Simulation summary

formation of [Ru(C2H3N3)(OH)(H2O)4]²⁺ from [Ru(H2O)6]³⁺ and C2H2N3⁻ in aqueous solution with release of H2O, ligand, in any protonation state: 1,2,4-triazole by ωB97M-V/SMD//B3LYP-D4 with 12 explicit outer waters (remark: this method missed its lab check; the method's mean absolute error on like measurements is 1.8 log units) -> decadic logarithm of the complexation constant at 25 °C 17.6, standard molar Gibbs energy of reaction at 25 °C -100.6 kJ/mol
single S_Al defect 4.7 Å beneath the Al-terminated (001) surface of θ-CuAl2, optimized geometry has S off its nominal site by BEEF-vdW on rescaled rev-vdW-DF2 geometries (remark: the same calculation in rev-vdW-DF2 missed its lab check on pure metals) -> E_f(S_Al) referenced to H2S(g) − H2(g) and solid Al 0.68 eV
V2CAs [P63/mmc], r2SCAN structure by r2SCAN + spin-orbit coupling + Boltzmann transport with a constant mean free path (remark: the same calculation in r2SCAN missed its lab check) -> 295 K ordinary Hall coeff. (low field, B along a, − for electrons, + for holes) -1.00 ×10⁻¹⁰ m³/C, ordinary Hall coefficient R0 in the low-field limit (T = 295 K, H ∥ c, negative for electrons) -2.81 ×10⁻¹⁰ m³/C, low-field ordinary Hall constant at 295 K, averaged over field directions (positive if hole-like) -1.60 ×10⁻¹⁰ m³/C
PtAg3 [Pm-3m, #221], after r2SCAN structural relaxation by LAK + Boltzmann transport with a constant relaxation time (remark: the same calculation in r2SCAN missed its lab check on Hall coefficients for a constant mean free path) -> low-field Hall coefficient R0 at T = 295 K -0.985 ×10⁻¹⁰ m³/C
a single Cu adatom at an A step (with a square microfacet) of Ru(0001) by transition-state theory on RPBE with PBEsol's prefactor (remark: the same calculation in r2SCAN+rVV10 missed its lab check on barriers) -> hop-over (roll-over) step-descent rate per path at 25 °C 6.1e+06 s⁻¹, hop-over (roll-over) step-descent rate per path at 100 °C 7.6e+07 s⁻¹, hop-over (roll-over) step-descent rate per path at 250 °C 1.4e+09 s⁻¹, hop-over (roll-over) step-descent rate per path at 400 °C 6.8e+09 s⁻¹
ScF3 (100) facet at its site of sixfold coordination, reaction Sc* + F* + Hacac(g) → Sc(acac)* + HF(g) at a top Sc atom (originally bonded to 6 F), 1.62 nm² slab cell by ωB97M-V//r2SCAN+rVV10 (remark: not checked against measurements) -> ΔE_uptake of the ligand -0.99 eV
a-InGaZnO4, In atom (neighbours O at 2.09, 2.12, 2.14, 2.24, 2.28 and 2.60 Å; nearest metal Zn at 3.12 Å), non-defective cell, melt-quench realization 2 by r2SCAN meta-GGA (remark: not checked against measurements; a learned potential made the glass) -> ΔEB(In 1s, initial state) with respect to the pristine-film In average -0.19 eV
CH3CH(CH2)NC(CH3)N* → CH3C(N)NCH(CH2)CH2* + H* on Al/Co-terminated CoAl(110) by r2SCAN+rVV10//rev-vdW-DF2 (remark: the same calculation in rev-vdW-DF2 missed its lab check; the slab's lower magnetic state isn't used) -> transition-state energy relative to the adsorbed reactant 1.00 eV